Calculated properties

According to r2SCAN, Ti-site Nb (Nb<sub>Ti</sub>) in B2 TiRu (Pm-3m, cubic) (1 in every 16 substituted) (remark: doubtful) has a substitution energy E<sub>sub</sub> of 1.0 eV. At the MS1 level, a (10-10)-oriented surface of trigonal KBiS<sub>2</sub> (potassium bismuth disulfide) (P-3m1, trigonal) (slab thickness = 14.0 Å) (remark: doubtful: it includes the strain energy of another functional's geometry) shows a surface energy σ of 0.3 J m⁻². At the HISS level, trigonal KMgSbCl<sub>6</sub> (11-20) (P312, trigonal) (slab thickness = 10.0 Å) shows an electron affinity (EA) of 3.3 eV. According to MS-PBEl, TiW3N4 (Imm2) has a near-Fermi-level density of states (DOS, window half-width ≈ 0.4 eV) of 0.380 states/eV per atom. According to r2SCAN, monoclinic Ga<sub>3</sub>Al<sub>3</sub>P<sub>4</sub>As<sub>2</sub> (Cm, monoclinic) has a computed largest energy gap near the Fermi level of 1.728 eV and a computed energy of the lowest unoccupied state relative to the highest occupied state of 1.728 eV. At the PBEsol level, Sc2Rh4ZnSn (R-3m) shows a bulk modulus B<sub>0</sub> of 176 GPa. At the r2SCAN+D3(BJ)-ATM level, a neutral Rh vacancy (site 1 of 3) in Rh5Sn (Cmmm) (36-atom cell, Rh-rich) shows a formation energy of 1.2 eV. At the HSE06 level, tetragonal Cd<sub>2</sub>OSe (I-42d, tetragonal) shows a lattice constant a of 5.631 Å, a cell length c of 10.91 Å, a mass density of 6.141 g/cm^3, an average nearest-neighbor distance ⟨d<sub>NN</sub>⟩ of 2.323 Å and a smallest interatomic separation of 2.214 Å. At the r2SCAN level, tetragonal Y<sub>3</sub>ScAg<sub>2</sub> (110) (P4/mmm, tetragonal) (slab thickness = 7.5 Å) shows a workfunction of 3.1 eV. According to r2SCAN+rVV10, a neutral Sc interstitial in Sc6NiGa2 (P-62m) (27-atom cell) (remark: doubtful: a missing or small moment may come from starting with too little spin, or none) has a near-Fermi-level density of states (DOS, window half-width ≈ 0.4 eV) of 0.931 states/eV per atom, a DOS spin polarization near E<sub>F</sub> of 4.34 %, a total spin magnetic moment of the cell of 0.788 Bohr magnetons and a max. atomic spin moment m<sub>s</sub> of 0.335 Bohr magnetons. At the HSE06+D3 level, monoclinic Sn<sub>2</sub>GeS<sub>2</sub>Se<sub>4</sub> (C2/m, monoclinic) shows a lattice constant a of 14.03 Å, a lattice parameter b of 3.682 Å, a cell length c of 8.897 Å, a mass density of 5.215 g/cm^3, an average nearest-neighbor distance ⟨d<sub>NN</sub>⟩ of 2.564 Å and a β angle of the conventional unit cell of 107.1 deg. According to HSE06, neutral antisite Ge on the Si sublattice (Ge<sub>Si</sub>) (site 2 of 5) in trigonal GeSi<sub>11</sub> (P31m, trigonal) (36-atom host supercell, Ge-rich regime) (remark: doubtful: it includes the strain energy of another functional's geometry) has a formation energy of 0.1 eV. According to r2SCAN, a slab cut parallel to the (100) plane of YMnSiN (~7 Å thick, indexed on the ordered crystal's axes) has a net magnetization of 0.5 μB/atom. At the LAK level, hexagonal TiO<sub>2</sub> (titanium(IV) oxide) (P6<sub>3</sub>/mmc, hexagonal) (remark: doubtful: it includes the strain energy of another functional's geometry) shows a formation enthalpy of -3.2 eV atom⁻¹. In the lab, TiO2 (tetragonal (γ)) shows a formation enthalpy of -944 kJ/mol, or -3.26 eV/atom (298 K). According to MACE-MPA-0 (machine-learned potential), Ge-site Nb (Nb<sub>Ge</sub>) in chalcopyrite zinc germanium diarsenide (I-42d, tetragonal) (1 in every 10 substituted) has a substitution energy E<sub>sub</sub> of 0.4 eV. According to HISS, a neutral Sr interstitial in SrRh6SbAs3 (P-6m2) (33-atom cell) has a near-Fermi-level density of states (DOS, window half-width ≈ 0.4 eV) of 0.335 states/eV per atom. At the rev-vdW-DF2 level, S-site Bi (Bi<sub>S</sub>) in trigonal Al<sub>4</sub>TeSe<sub>2</sub>S (P3m1, trigonal) (1 in every 4 substituted) (remark: doubtful: the moment doesn't fit the electron count, so bands are partly filled on this k-mesh) shows a total spin magnetic moment of the cell of 0.563 Bohr magnetons and a max. atomic spin moment m<sub>s</sub> of 0.120 Bohr magnetons. According to r2SCAN+D4, the (100) surface of Mg2Zn3S5 (Imm2) (3.9 Å film) has an electron affinity (EA) of 2.9 eV. At the r2SCAN level, Ni substituting for Pd in SrMgPdAg (R3m) (1 in 8) shows a lattice constant a of 4.606 Å, a cell length c of 16.00 Å, an average of the 10 shortest interatomic distances from the doping site of 2.982 Å and a change in average atomic volume of -0.434 %. At the HSEsol level, monoclinic BeHg<sub>5</sub>Te<sub>6</sub> (010) (Cm, monoclinic) (slab thickness = 13.5 Å) shows a computed band gap E<sub>g</sub> of 1.2 eV. According to HISS, a slab cut parallel to the (001) plane of MoCo<sub>2</sub> (~8 Å thick ({0001} of the parent hexagonal lattice), outermost Co replaced by Ni) (remark: doubtful) has a workfunction of 4.8 eV. At the PBEsol level, tetragonal CuIn<sub>2</sub>PSe<sub>2</sub> (100) (I-4m2, tetragonal) (slab thickness = 4.1 Å) shows a surface energy σ of 0.4 J m⁻². At the r2SCAN level, orthorhombic MnFe<sub>2</sub>PtNi<sub>2</sub> (Pmmm, orthorhombic) shows a near-Fermi-level density of states (DOS, window half-width ≈ 0.4 eV) of 0.577 states/eV per atom and a max. atomic spin moment m<sub>s</sub> of 3.798 Bohr magnetons. According to PBEsol, orthorhombic ScInZnSe<sub>3</sub> (Cmcm, orthorhombic) has an aggregate shear-wave velocity V<sub>S</sub> of 1.674 km s⁻¹ and a θ<sub>D</sub> from elastic constants of 194.7 K. According to PET-OMat-S (machine-learned potential), monoclinic Cd<sub>2</sub>Zn<sub>6</sub>Se<sub>5</sub>STe<sub>2</sub> (Cm, monoclinic) has a formation enthalpy of -0.6 eV atom⁻¹. According to LDA, Hf2Ti2Ni4SiGe3 (Cm) (remark: doubtful: it includes the strain energy of another functional's geometry) has a formation enthalpy of -0.8 eV atom⁻¹. At the r2SCAN+SOC level, tetragonal PtAg<sub>8</sub> (001) (I4/mmm, tetragonal) (slab thickness = 8.0 Å) (remark: doubtful: it includes the strain energy of another functional's geometry) shows a surface energy σ of 1.1 J m⁻². According to PBEsol, B-site C (C<sub>B</sub>) in cubic Sc<sub>2</sub>Ni<sub>6</sub>B (Fm-3m, cubic) (1 in every 4 substituted) (remark: doubtful: the average over energy may be far from the value at the Fermi level itself, and can even change the other way) has a near-Fermi-level density of states (DOS, window half-width ≈ 0.4 eV) of 0.478 states/eV per atom. According to PBEsol+DMFT, a (010)-oriented surface of monoclinic VMoO<sub>5</sub> (vanadyl molybdate) (Cm, monoclinic) (slab thickness = 5.6 Å) has a largest long-lived d-shell local moment in the paramagnetic state of 0.278 Bohr magnetons, a max. d-shell μ<sub>inst</sub> of 1.583 Bohr magnetons and an effective mass enhancement of 1.444. At the BEEF-vdW level, tetragonal Mn<sub>2</sub>Pt<sub>10</sub>AsP (I4/mmm, tetragonal) (remark: doubtful: it includes the strain energy of another functional's geometry) shows an energy relative to the composition-weighted average of MnPt<sub>5</sub>P and MnPt<sub>5</sub>As in their P4/mmm forms of 6.467 meV per atom. According to HSE06, Ba-site Sr (Sr<sub>Ba</sub>) in tetragonal BaCaAu<sub>2</sub> (P4/mmm, tetragonal) (1 in every 8 substituted) has a near-Fermi-level density of states (DOS, window half-width ≈ 0.4 eV) of 0.574 states/eV per atom. At the PBEsol level, orthorhombic In<sub>2</sub>GaSb<sub>3</sub> (010) (Imm2, orthorhombic) (slab thickness = 20.3 Å) shows a surface energy σ of 0.5 J m⁻².